## fluorite-type AmO2, +2.25% biaxial strain in the (001) plane, other dimensions held
r²SCAN results
minimum optical phonon frequency ω_min at the Γ point (imaginary modes negative): 310.3 cm^-1

## trigonal NbVTiN3 (P3m1, No. 156)
MACE-MPA-0 (machine-learned potential) results
minimum optical phonon frequency ω_min at the Γ point (imaginary modes negative): 121.1 cm^-1

## orthorhombic NbTaNa2O6 (Imm2, No. 44)
MACE-MPA-0 (machine-learned potential) results
minimum optical phonon frequency ω_min at the Γ point (imaginary modes negative): -110.8 cm^-1

## cubic PdCu2Cr (Fm-3m, No. 225)
PET-OMat-S (machine-learned potential) results
remark: not the ground state
minimum optical phonon frequency ω_min at the Γ point (imaginary modes negative): 152.3 cm^-1

## cubic WV4Ti (F-43m, No. 216)
HSE06 results
minimum optical phonon frequency ω_min at the Γ point (imaginary modes negative): -70.56 cm^-1

## orthorhombic CuPd2Hf (Pmmn, No. 59)
PET-MAD-S 1.6 (machine-learned potential) results
minimum optical phonon frequency ω_min at the Γ point (imaginary modes negative): 82.03 cm^-1

## tetragonal MoZr2Sb (P4/mmm, No. 123)
PET-OMat-S (machine-learned potential) results
minimum optical phonon frequency ω_min at the Γ point (imaginary modes negative): 119.7 cm^-1

## tetragonal Sn5Si3 (P-4m2, No. 115)
WC results
minimum optical phonon frequency ω_min at the Γ point (imaginary modes negative): 29.09 cm^-1

## Ga2B4N3P3 (P3m1)
PBEsol results
minimum optical phonon frequency ω_min at the Γ point (imaginary modes negative): 35.57 cm^-1

## cubic BiHf (P213, No. 198)
r²SCAN results
minimum optical phonon frequency ω_min at the Γ point (imaginary modes negative): 70.48 cm^-1

## In3PAsSb (Pm)
PBEsol results
minimum optical phonon frequency ω_min at the Γ point (imaginary modes negative): 28.35 cm^-1
optical reflectance for 589 nm light: 40.57 %
589 nm refractive index: 3.865
193 nm refractive index: 0.865
imaginary part of the refractive index at 193 nm: 2.211

## cubic Ag2Li (Fd-3m, No. 227)
PBEsol results
minimum optical phonon frequency ω_min at the Γ point (imaginary modes negative): 22.69 cm^-1

## monoclinic CdLi4N2 (C2/m, No. 12)
PBEsol results
remark: doubtful: it relaxed to a cell whose proportions differ from the given one's by over 8%
minimum optical phonon frequency ω_min at the Γ point (imaginary modes negative): 155.2 cm^-1
average ε∞: 6.847
E_onset (α = 10 μm⁻¹): 1.960 eV
optical reflectance for 589 nm light: 32.39 %
589 nm refractive index: 3.485
imaginary part of the refractive index at 589 nm: 0.710

## Cd6Ni (R-3)
HSE12s results
minimum optical phonon frequency ω_min at the Γ point (imaginary modes negative): 61.66 cm^-1

## trigonal Zn2CdSnO4 (P3m1, No. 156)
MACE-MPA-0 (machine-learned potential) results
minimum optical phonon frequency ω_min at the Γ point (imaginary modes negative): 17.48 cm^-1

## trigonal Al3P2As (P3m1, No. 156), at 1 GPa
PBEsol results
minimum optical phonon frequency ω_min at the Γ point (imaginary modes negative): 72.99 cm^-1
average ε∞: 8.672
n∞ (orientational average): 2.945
ne − no: -0.001